Simulation summary

B1 LiF(100)/orthorhombic PdP$_{2}$O$_{6}$(210) heterojunction; r²SCAN+rVV10 with HSE06 band edges; E$_{v}$(LiF) - E$_{v}$(PdP$_{2}$O$_{6}$): -0.409 eV; E$_{c}$(LiF) - E$_{c}$(PdP$_{2}$O$_{6}$): 7.49 eV
tetragonal PdS(101)/cubic CdTe(110) heterojunction; r²SCAN+rVV10 with HSE06 band edges; E$_{v}$(PdS) - E$_{v}$(CdTe): -0.468 eV; E$_{c}$(PdS) - E$_{c}$(CdTe): -0.878 eV
cubic ZnGa$_{2}$O$_{4}$(100)/2H delafossite AgAlO$_{2}$(10$\bar{1}$0) heterojunction; r²SCAN+rVV10 with HSE06 band edges; E$_{v}$(ZnGa$_{2}$O$_{4}$) - E$_{v}$(AgAlO$_{2}$): -2.01 eV; E$_{c}$(ZnGa$_{2}$O$_{4}$) - E$_{c}$(AgAlO$_{2}$): -0.465 eV
tetragonal LaOCl(001)/tetragonal AgGaS$_{2}$(101) heterojunction; r²SCAN+rVV10 with HSE06 band edges; E$_{v}$(LaOCl) - E$_{v}$(AgGaS$_{2}$): -2.19 eV; E$_{c}$(LaOCl) - E$_{c}$(AgGaS$_{2}$): 1.14 eV
Pnnm FeAs2(101) on Pbam PbZrO3(001); r²SCAN+rVV10 with HSE06 band edges; E$_{v}$(FeAs$_{2}$) - E$_{v}$(PbZrO$_{3}$): 1.82 eV; E$_{c}$(FeAs$_{2}$) - E$_{c}$(PbZrO$_{3}$): -0.385 eV
hexagonal BeO(11$\bar{2}$0)/rhombohedral RbHoSe$_{2}$(10$\bar{1}$4) heterojunction; r²SCAN+rVV10 with HSE06 band edges (remark: 4f levels left out); E$_{v}$(BeO) - E$_{v}$(RbHoSe$_{2}$): -3.28 eV; E$_{c}$(BeO) - E$_{c}$(RbHoSe$_{2}$): 3.75 eV
cubic SrTe(100)/monoclinic HfZrO$_{4}$(001) [ferroelectric hafnia (100)] heterojunction; r²SCAN+rVV10 with HSE06 band edges; E$_{v}$(SrTe) - E$_{v}$(HfZrO$_{4}$): 3.48 eV; E$_{c}$(SrTe) - E$_{c}$(HfZrO$_{4}$): -0.0379 eV
cubic CdF$_{2}$(111)/cubic SrN$_{2}$O$_{6}$(111) heterojunction, fit 2; r²SCAN+rVV10 with HSE06 band edges; E$_{v}$(CdF$_{2}$) - E$_{v}$(SrN$_{2}$O$_{6}$): 0.135 eV; E$_{c}$(CdF$_{2}$) - E$_{c}$(SrN$_{2}$O$_{6}$): -0.422 eV